At the HSE06-D3(BJ)//r²SCAN+rVV10 with a ωB97M-V cluster correction level, the reaction O-MoCl4* + AlHMe2 → O-MoHCl3* + AlMe2Cl (ligand swap with a co-reactant; following O-H* + MoCl5 → O-MoCl4* + HCl; the grafted Mo is bonded to one O of the surface) on α-cristobalite SiO2(101) with 4.9 Q3 silanols (single Si-OH) per nm² (slab model with a 1.63 nm² lateral cell) (remark: not checked against measurements; a lower path may exist) shows an energy barrier measured from the adsorbed state of 0.03 eV, a saddle-point energy relative to the separated reactants of -1.77 eV, a reverse activation barrier measured from the adsorbed final state of 0.41 eV and a max(Ej − Ei) over all states i and later states j of the reaction path, including the desorbed state of 1.14 eV. At the r²SCAN+rVV10 level, polar orthorhombic (Pca21) ZrO2 with Sr on 3.12% of the cation sites and compensating vacancies on 1.56% of the O sites (single-domain (111) epitaxial film at +2% in-plane biaxial strain, single Zr31SrO63 SQS, 1 ∥ long axis, 3 ∥ polarization defined relative to the fluorite phase) (remark: not checked against measurements) shows a stiffness coefficient C11 of 288 GPa, a stiffness coefficient C22 of 350 GPa, a stiffness coefficient C33 of 354 GPa, a stiffness coefficient C23 of 110 GPa, a stiffness coefficient C13 of 82 GPa and a stiffness coefficient C12 of 107 GPa. According to rev-vdW-DF2, adsorbed HCl on clean RuO2(110) (coverage 0.85 per nm², reacted: split into Cl (on Ru) and H (on O), 1 Cl-H bond opened) (remark: the same calculation in r2SCAN+rVV10 missed its lab check) has a reactive adsorption energy relative to the gas-phase molecule (negative = exothermic) of -2.09 eV. At the rev-vdW-DF2//r²SCAN+rVV10 level, the reaction InMe3 → InMe2* + Me* (dissociative adsorption) on uncovered Mo(110) surface (slab model with a 1.12 nm² lateral cell) (remark: not checked against measurements; other bonds change too) shows a ΔE_rxn from the separated reactants to the product of -4.00 eV.